Simulation summary

crystal; space group; theory; remark; formation energy [eV/atom]
InBPSb; R3m, rhombohedral; MS2; doubtful: it includes the strain energy of another functional's geometry; 0.2
ZnPt2Ba2; R-3m, rhombohedral; AM05; doubtful: it includes the strain energy of another functional's geometry; -0.5